DFT results

Compound  Symmetry  System  Functional  Result
hcp Hf  P63/mmc  (0001) surface, 15.0 Å film  DFT (r2SCAN)  average distance from each atom to its closest neighbor 3.018 Å; slab thickness between the outermost nuclei 12.37 Å; minimum atomic pair distance r_min 2.993 Å
Cu2PtFe(110) slab  P4mm, no. 99  9.5 Å slab  DFT-PBEsol  average distance from each atom to its closest neighbor 2.478 Å; slab thickness between the outermost nuclei 7.615 Å; minimum atomic pair distance r_min 2.410 Å
TiPd4  I4/m  (001) surface, 7.7 Å film  DFT (r2SCAN)  average distance from each atom to its closest neighbor 2.621 Å; slab thickness between the outermost nuclei 5.750 Å; minimum atomic pair distance r_min 2.543 Å
Fe2La3B2N3(100) slab  I4/mmm, no. 139  3.6 Å slab  DFT (r2SCAN)  average distance from each atom to its closest neighbor 1.911 Å; slab thickness between the outermost nuclei 2.417 Å; minimum atomic pair distance r_min 1.403 Å
Mg3Y3PtPd2  P-62m  (10-10) surface, 6.3 Å film  DFT (r2SCAN)  average distance from each atom to its closest neighbor 2.783 Å; slab thickness between the outermost nuclei 4.840 Å; minimum atomic pair distance r_min 2.688 Å
GaCd2AgO4(100) slab  I-42m, no. 121  12.8 Å slab  DFT (r2SCAN)  average distance from each atom to its closest neighbor 1.972 Å; slab thickness between the outermost nuclei 12.33 Å; minimum atomic pair distance r_min 1.801 Å
PdCu2Sn2  P-6m2  (11-20) surface, 4.4 Å film  DFT (r2SCAN)  average distance from each atom to its closest neighbor 2.649 Å; slab thickness between the outermost nuclei 2.555 Å; minimum atomic pair distance r_min 2.633 Å
YCuAs2  I4/mmm  (100) surface, 9.6 Å film  DFT (r2SCAN)  average distance from each atom to its closest neighbor 2.592 Å; slab thickness between the outermost nuclei 8.218 Å; minimum atomic pair distance r_min 2.303 Å
Zr2Sn  -  (100) film, about 8 Å thick, with Ge for the outermost Sn  DFT-PBEsol  average distance from each atom to its closest neighbor 2.773 Å; separation of the outermost nuclei along the surface normal 6.173 Å; dNN between a substituted site and the rest of the film 2.721 Å
Pd4Fe(110) slab  I4/m, no. 87  8.6 Å slab  DFT-PBEsol  average distance from each atom to its closest neighbor 2.626 Å; slab thickness between the outermost nuclei 7.446 Å; minimum atomic pair distance r_min 2.603 Å
Ni3Pt3Co(11-20) slab  R3m, no. 160  4.0 Å slab  DFT-PBEsol  average distance from each atom to its closest neighbor 2.405 Å; slab thickness between the outermost nuclei 2.681 Å; minimum atomic pair distance r_min 2.210 Å
BaTiS4  C2/c  (001) surface, 5.6 Å film  hybrid DFT (HSE06)  average distance from each atom to its closest neighbor 2.300 Å; slab thickness between the outermost nuclei 4.604 Å; minimum atomic pair distance r_min 2.080 Å
AgPd2Ti2(100) slab  P4/mbm, no. 127  3.7 Å slab  DFT (r2SCAN)  average distance from each atom to its closest neighbor 2.629 Å; slab thickness between the outermost nuclei 3.199 Å; minimum atomic pair distance r_min 2.583 Å
MoGe2  P6222  (11-20) surface, 8.8 Å film  DFT (r2SCAN)  average distance from each atom to its closest neighbor 2.595 Å; slab thickness between the outermost nuclei 7.381 Å; minimum atomic pair distance r_min 2.569 Å
V2NiSi2  C2/m  (001) surface, 7.6 Å film  DFT (r2SCAN)  average distance from each atom to its closest neighbor 2.315 Å; slab thickness between the outermost nuclei 6.261 Å; minimum atomic pair distance r_min 2.170 Å
Ruddlesden-Popper barium orthostannate(100) slab  I4/mmm, no. 139  10.4 Å slab  hybrid DFT (HSE06)  average distance from each atom to its closest neighbor 2.223 Å; slab thickness between the outermost nuclei 8.420 Å; minimum atomic pair distance r_min 2.035 Å